crystal & system & functional & remark & Sn 3d5/2 BE (vs. E_vac of the adsorbate-free surface, one-point calibration to experiment) [eV] \\
\hline
α-cristobalite SiO₂(101) surface with 2.4 OSi(CH3)3 and 2.4 OH groups per nm² & Sn atom (in C4H12N2Sn, which has no bond to the surface; bonded to 2 N) of reacted Sn(NMe2)4 (split into C4H12N2Sn (with no bond to the surface), C2H6N (on Si) and C3H9N (with CH3 from the slab, with no bond to the surface)), at a coverage of 0.61/nm² & r2SCAN ΔSCF on r2SCAN+rVV10 geometries & its lab check passed, but had no case like this; one of several forms of this termination; its calibration, in a metal, may not carry over; other products may be lower & 490.00 \\